Simulation summary

ωB97X-D3(BJ) run on gaseous OsO3F2⁻, doublet, anion of: difluorotrioxoosmium finished: smallest O-Os-O angle = 112 degrees, largest O-Os-O angle = 124 degrees